Computed values

According to DFT (PBEsol), Mg2Cd4AlGa (space group No. 38) (m/n superlattice, m = 1, n = 1) (remark: doubtful: differences from other cells or methods may come from unequal k-meshes, smearings or other settings) has an average nearest-neighbor distance ⟨dNN⟩ of 2.890 Å, a lattice constant a of 9.056 Å, a unit cell dimension b of 3.227 Å, a c of 10.98 Å, an average distance between Ga and its 11 nearest neighbours of 2.965 Å and an average distance between Al and its 11 nearest neighbours of 2.968 Å.
At the r2SCAN meta-GGA level, HfAuGa (space group No. 216) shows an average nearest-neighbor distance ⟨dNN⟩ of 2.690 Å, a lattice constant a of 6.213 Å and an average distance between Ga and its 4 nearest neighbours of 2.690 Å.
According to r2SCAN meta-GGA, PtMn4 (space group No. 87) (remark: not the ground state; doubtful) has an average nearest-neighbor distance ⟨dNN⟩ of 2.379 Å, a lattice constant a of 5.658 Å, a c of 3.587 Å and an average distance between Mn and its 12 nearest neighbours of 2.527 Å.
At the r2SCAN meta-GGA level, WMoRu2 (space group P4/mmm) shows an average nearest-neighbor distance ⟨dNN⟩ of 2.739 Å, a lattice constant a of 2.772 Å, a c of 7.653 Å and an average distance between Ru and its 12 nearest neighbours of 2.750 Å.
According to r2SCAN meta-GGA, InSn (space group No. 164) (m/n superlattice, m = 2, n = 2) (remark: doubtful: the k-mesh, or the interpolation on it, may be too coarse) has an average nearest-neighbor distance ⟨dNN⟩ of 3.344 Å, a lattice constant a of 3.366 Å and a c of 10.92 Å.
According to r2SCAN meta-GGA, Ag4Au2InSn (space group No. 156) (m/n superlattice, m = 2, n = 2) (remark: doubtful: differences from other cells or methods may come from unequal k-meshes, smearings or other settings) has an average nearest-neighbor distance ⟨dNN⟩ of 2.909 Å, a lattice constant a of 3.055 Å, a c of 38.02 Å and an average distance between In and its 12 nearest neighbours of 3.011 Å.
According to HSE06 hybrid DFT, ZnGa2S4 (space group P-42m) (remark: doubtful: two programs disagree under PBEsol) has an average nearest-neighbor distance ⟨dNN⟩ of 2.301 Å.
At the r2SCAN meta-GGA level, MnRuAs2P2 (space group No. 10) (m/n superlattice, m = 1, n = 1) shows an average nearest-neighbor distance ⟨dNN⟩ of 2.348 Å, a lattice angle β of the conventional cell of 91.12 deg and an average distance between P and its 4 nearest neighbours of 2.372 Å.
At the r2SCAN meta-GGA level, Cr6CoRh (space group No. 200) (m/n superlattice, m = 1, n = 1) (remark: doubtful) shows an average nearest-neighbor distance ⟨dNN⟩ of 2.212 Å and an average distance between Co and its 12 nearest neighbours of 2.500 Å.
According to DFT (PBEsol), Lu2NbVCo8 (space group No. 115) (m/n superlattice, m = 1, n = 1) has an average nearest-neighbor distance ⟨dNN⟩ of 2.495 Å, a lattice constant a of 4.753 Å, a c of 6.729 Å, an average distance between Nb and its 16 nearest neighbours of 2.830 Å and an average distance between V and its 16 nearest neighbours of 2.808 Å.